First-principles data

LDA on r2SCAN+rVV10 geometries gives an unsupported 6-cation-layer (101) slab cleaved from ferroelectric o-Hf$_{0.5}$Zr$_{0.5}$O$_{2}$ (Pca21) (polarization along the c axis, alternating Hf/Zr layers, bare surfaces) (remark: not checked against measurements; includes the effect of the field from its faces' net charge) a surface excess energy per unit area relative to the parent crystal, averaged over both sides of 2.099 J m-2 and an energy with respect to the bulk monoclinic (P21/c) phase of 847.0 meV per cation. r2SCAN on r2SCAN+rVV10 geometries gives a substrate-free film comprising 5 (111) cation planes of the cubic HfO$_{2}$ crystal (P$\bar{4}$3m) (H$_{2}$O adsorbed on both faces, 4 per 44 Å² on each) (remark: not checked against measurements; the film left that phase as it relaxed, and what it became depends on the search) a slab energy in excess of the bulk crystal and free H$_{2}$O at 0 K, divided by the total area of both surfaces of -0.502 J m-2 and a total energy referenced to the bulk monoclinic (P21/c) crystal and isolated H$_{2}$O molecules at T = 0 K of 37.3 meV per cation. r2SCAN on r2SCAN+rVV10 geometries gives an unsupported 8-cation-layer (101) slab cleaved from ferroelectric o-ZrO$_{2}$ (Pca21) (polar axis along c, 3 H$_{2}$O adsorbed on each surface per 37 Å² cell) (remark: not checked against measurements; includes the effect of the field from its faces' net charge; it may have no barrier to the lower form; only metastable) a slab energy in excess of the bulk crystal and free H$_{2}$O at 0 K, divided by the total area of both surfaces of 0.041 J m-2 and a total energy referenced to the bulk monoclinic (P21/c) crystal and isolated H$_{2}$O molecules at T = 0 K of 62.0 meV per cation.